Computed values

the Σ13 (320)[001] symmetric tilt grain boundary in fcc Au was studied in PBEsol+SOC + Landauer transport (remark: the same calculation in r2SCAN missed its lab check), where its RA equals 0.172 fΩ m², its electron reflection coefficient R (mean) equals 13.3 % and its conductance per area from the Landauer formula equals 0.7753 ×10¹⁵ S/m².

Within GGA-PBEsol, a stack of monoclinic HfO2(001) between TiN(111) electrodes (interface-1) (remark: one small model of the interface; the same calculation in HSE06 failed its lab check) is found to have a metal/oxide electron barrier height of 0.34 eV.